Crystal	Symmetry	Method	Volume [Å³/atom]
AsNb₄Ni	P4/mcc	PBEsol	16
Ga₃Ge₂Sc₃Zn	P6̄2m	PBEsol	17